Crystal	Space group	Functional	Calculated band gap, with any spin-orbit shift, less the depth of the self-trapped hole's level [eV]
BaMg<sub>2</sub>O<sub>3</sub>	Cmc2<sub>1</sub>	derived from HSE06, and from the study of self-trapping (r2SCAN, with the carrier's self-interaction removed), with any spin-orbit correction	3.58
KCuO	I4/mmm	derived from HSE06, and from the study of self-trapping (r2SCAN+rVV10, with the carrier's self-interaction removed), with any spin-orbit correction	2.44
pseudobrookite Sc<sub>2</sub>TiO<sub>5</sub>	-	derived from HSE06, and from the study of self-trapping (r2SCAN, with the carrier's self-interaction removed), with any spin-orbit correction	3.00
In<sub>3</sub>Al<sub>5</sub>O<sub>12</sub>	Ia-3d	derived from HSE06+D3, and from the study of self-trapping (r2SCAN, with the carrier's self-interaction removed), with any spin-orbit correction	2.20
In<sub>2</sub>S<sub>3</sub>	I4<sub>1</sub>/amd	derived from HSE06, and from the study of self-trapping (r2SCAN, with the carrier's self-interaction removed), with any spin-orbit correction	0.85
ZnInAlO<sub>4</sub>	Cmcm	derived from HSE06, and from the study of self-trapping (r2SCAN, with the carrier's self-interaction removed), with any spin-orbit correction	1.58
Ti<sub>2</sub>Sn<sub>3</sub>O<sub>10</sub>	Cmm2	derived from HSE06, and from the study of self-trapping (r2SCAN, with the carrier's self-interaction removed), with any spin-orbit correction	2.22
C<sub>3</sub>H<sub>4</sub>O<sub>2</sub>N<sub>2</sub>	C2/c	derived from HSE06, and from the study of self-trapping (r2SCAN+rVV10, with the carrier's self-interaction removed), with any spin-orbit correction	4.33
TlBa<sub>3</sub>I<sub>7</sub>	Cmcm	derived from HSE06, and from the study of self-trapping (r2SCAN+rVV10, with the carrier's self-interaction removed), with any spin-orbit correction	2.58
Mg<sub>3</sub>Se<sub>2</sub>S	Cmc2<sub>1</sub>	derived from HSE06, and from the study of self-trapping (r2SCAN, with the carrier's self-interaction removed), with any spin-orbit correction	2.08
MgTa2O6	P42/mnm	derived from HSE06, and from the study of self-trapping (r2SCAN, with the carrier's self-interaction removed), with any spin-orbit correction	2.62
layered monoclinic GeS<sub>2</sub>	-	derived from HSE06, and from the study of self-trapping (r2SCAN+rVV10, with the carrier's self-interaction removed), with any spin-orbit correction	3.07
B<sub>4</sub>PF<sub>9</sub>	Pnma	derived from HSE06, and from the study of self-trapping (r2SCAN+rVV10, with the carrier's self-interaction removed), with any spin-orbit correction	4.94
GeF<sub>3</sub>	Fm-3m	derived from HSE06, and from the study of self-trapping (r2SCAN, with the carrier's self-interaction removed), with any spin-orbit correction	2.79
PbGaO(BO<sub>3</sub>)	Pnma	derived from HSE06, and from the study of self-trapping (r2SCAN, with the carrier's self-interaction removed), with any spin-orbit correction	3.29
SrZrO3	Pnma	derived from HSE06, and from the study of self-trapping (r2SCAN, with the carrier's self-interaction removed), with any spin-orbit correction	3.69